DFT results

When monoclinic Bi2MnS4 (C2/m) is calculated with r2SCAN+rVV10, the density ρ is 6.11 g cm⁻³, the formation energy ΔE_cp relative to the most competing phases is -1 meV/atom and the atomization energy per atom is 3.62 eV/atom.
We ran r²SCAN on triclinic V13S16 (P-1) and found that its density ρ is 4.09 g cm⁻³, its formation energy ΔE_cp relative to the most competing phases is 13 meV/atom and its atomization energy per atom is 5.02 eV/atom.